DFT results

compound	case	method	result
chromium diselenide (CrSe2)	isolated sheet, bilayer, parallel stacking, Se above subsurface Se	DFT (LDA)	density of states within about 0.2 eV of the Fermi level 0.780 states/eV per atom; spin polarisation near the Fermi level 81.33 %; largest spin moment on one atom 2.301 μB; binding energy of the two layers 0.394 J/m²
TaS2	sheet, two layers, parallel, S over S	PBE+rVV10L	density of states within about 0.2 eV of the Fermi level 0.745 states/eV per atom
niobium disulfide (NbS2)	isolated sheet, bilayer, 180° twist, S on top of S	PBE+D3(BJ)	density of states within about 0.2 eV of the Fermi level 0.847 states/eV per atom; binding energy of the two layers 0.378 J/m²